Simulation summary

When substitutional copper on the magnesium site (CuMg) in hexagonal Mg<sub>2</sub>LaZn<sub>3</sub> (P6/mmm) (1 in 12) is calculated with r2SCAN, the substitutional energy is -0.09 eV. When substitutional gallium on the mercury site (GaHg) in cubic BeHg<sub>3</sub>Te<sub>4</sub> (P-43m) (1 in 12) is calculated with PBEsol, the theoretical occupied-unoccupied gap is 0.000 eV. We ran rVV10 on monoclinic Hf<sub>2</sub>Zr<sub>3</sub>S<sub>7</sub>Se<sub>3</sub> (Cm) and found that its atomic volume is 23.9 Å3/atom. When a (010)-oriented surface of orthorhombic Au<sub>2</sub>ZnAl<sub>2</sub> (Pmmn) (4.3 Å film) is calculated with HSE06, the density of states N(E) averaged over approximately E<sub>F</sub> ± 0.2 eV is 0.305 states/eV per atom. We ran PBEsol on Pt substituting for Li in Li2MnBr4 (Cmmm) (1 in 8) and found that its net spin magnetization integrated over the cell is 21 Bohr magnetons and its maximum local spin moment is 4.473 Bohr magnetons. When orthorhombic Ba<sub>3</sub>SrV<sub>2</sub>O<sub>8</sub> (Amm2) is calculated with HSE06, the maximum local spin moment is 0.970 Bohr magnetons. When a (11-20)-oriented surface of trigonal Ni<sub>2</sub>Ga<sub>2</sub>Al (P-3m1) (6.0 Å film) is calculated with HSE06, the density of states N(E) averaged over approximately E<sub>F</sub> ± 0.2 eV is 0.346 states/eV per atom. We ran SG4 on neutral yttrium on the indium site (YIn) (site 3 of 3) in orthorhombic Y<sub>2</sub>AuIn<sub>8</sub> (Cmmm) (33-atom cell) and found that its density of states N(E) averaged over approximately E<sub>F</sub> ± 0.4 eV is 0.431 states/eV per atom. We ran r2SCAN on AlB2As3 (I-4m2) and found that its E<sub>form</sub> is -0.09 eV atom⁻¹. We ran MS-B86bl on BaPt2As (I-42d) and found that its density of states N(E) averaged over approximately E<sub>F</sub> ± 0.2 eV is 0.324 states/eV per atom. When substitutional phosphorus on the copper site (PCu) in stannite Cu<sub>2</sub>CdSnSe<sub>4</sub> (I-42m) (1 in 10) is calculated with B1WC, the theoretical widest band gap in the vicinity of the Fermi level is 0.826 eV and the theoretical occupied-unoccupied gap is 0.826 eV. When undoped Cu2CdSnSe4 (tetragonal, I-42m) is measured, the band gap is 0.96 eV. We ran r2SCAN on a neutral vacant scandium site (VSc) in rhombohedral CaScS<sub>2</sub> (R-3m) (28-atom cell, from the pure elements) and found that its defect formation energy is 1.56 eV. When hexagonal Zr<sub>4</sub>AuSnC<sub>2</sub> (P-6m2) is calculated with MS-PBEl, the density of states N(E) averaged over approximately E<sub>F</sub> ± 0.4 eV is 0.511 states/eV per atom. We ran PBEsol on V3Rh5 (Amm2) and found that its E<sub>form</sub> is -0.38 eV atom⁻¹. We ran HSE06 on the (100) surface of ScRu2Ga2 (P4/mbm) (7.0 Å film) and found that its density of states N(E) averaged over approximately E<sub>F</sub> ± 0.2 eV is 0.349 states/eV per atom. When a neutral hydrogen interstitial (H<sub>i</sub>) in hexagonal Y<sub>4</sub>ZnN<sub>3</sub> (P6<sub>3</sub>/mmc) (48-atom cell) is calculated with PBEsol, the density of states N(E) averaged over approximately E<sub>F</sub> ± 0.4 eV is 0.419 states/eV per atom. When monoclinic BaRuO<sub>4</sub> (P2<sub>1</sub>/c) is calculated with r2SCAN, the E<sub>form</sub> is -1.81 eV atom⁻¹. When a neutral lithium interstitial (Li<sub>i</sub>) in orthorhombic Al<sub>5</sub>As<sub>4</sub>Sb (Imm2) (30-atom cell, from the pure elements) is calculated with SG4, the defect formation energy is 0.09 eV. When orthorhombic PdNiGeSi (Pmn2<sub>1</sub>) is calculated with PET-OMat-S (machine-learned potential), the G<sub>Hill</sub> is 49.80 GPa, the Hill Young's modulus E<sub>H</sub> is 133.1 GPa, the ν<sub>VRH</sub> is 0.337, the polycrystalline longitudinal sound velocity is 5.141 km/s, the aggregate shear-wave velocity V<sub>S</sub> is 2.550 km/s and the Debye temperature Θ<sub>D</sub> from the average sound velocity is 350.1 K. We ran r2SCAN+rVV10 on a neutral vacant tellurium site (VTe) in a sheet of Ti<sub>2</sub>SiAsTe<sub>2</sub> (24-atom cell, from the pure elements) (remark: doubtful: it includes the strain energy of another functional's geometry) and found that its defect formation energy is 2.57 eV. We ran SevenNet-l3i5 (machine-learned potential) on monoclinic Rb<sub>2</sub>Cu<sub>2</sub>ZrS<sub>4</sub> (C2/m) and found that its atomic volume is 22.3 Å3/atom. We ran mBEEF on a (101)-oriented surface of rutile-type CaCl<sub>2</sub> (6.9 Å film) (remark: doubtful: it includes the strain energy of another functional's geometry) and found that its surface formation energy is 0.34 J/m². When Li2CrO2F (P-3m1) is calculated with LDA+U (remark: not the ground state), the maximum local spin moment is 2.880 Bohr magnetons. We ran HSE06 on Pb substituting for Ge in GeSb2Te4 (R3m) (1 in 4) and found that its theoretical widest band gap in the vicinity of the Fermi level is 0.347 eV and its theoretical occupied-unoccupied gap is 0.347 eV. When the (10-10) surface of Zr6PdSe2 (P-62m) (6.4 Å film) is calculated with HISS, the WF is 3.72 eV. When Li₂UF₈ (I4/mmm) is calculated with r2SCAN, the theoretical bandgap energy is 3.07 eV. When trigonal HfTiGaC (P-3m1) is calculated with MS1, the density of states N(E) averaged over approximately E<sub>F</sub> ± 0.4 eV is 0.345 states/eV per atom. When neutral aluminum on the zirconium site (AlZr) in hexagonal Sc<sub>2</sub>ZrAl<sub>6</sub> (P6/mmm) (54-atom cell) is calculated with r2SCAN, the average outward breathing displacement of the defect's nearest neighbours is -0.073 Å and the max. displacement of host atoms is 0.191 Å. We ran PBEsol on the (11-20) surface of InSnBr3 (R-3) (7.8 Å film) and found that its ionisation energy is 5.41 eV. When a neutral vacant chlorine site (VCl) in monoclinic GaCl (C2/m) (32-atom cell) is calculated with HSE06+D3(BJ), the theoretical widest band gap in the vicinity of the Fermi level is 0.513 eV and the theoretical occupied-unoccupied gap is 0.000 eV. We ran MS-PBEl on a 2D sheet of monoclinic MnNiS<sub>4</sub> (C2/m) (1 layer) and found that its ionisation energy is 5.70 eV. When cubic Nb<sub>4</sub>Mn<sub>4</sub>Ni<sub>4</sub>Al<sub>3</sub>Ga (P-43m) is calculated with LDA, the atomic volume is 12.6 Å3/atom.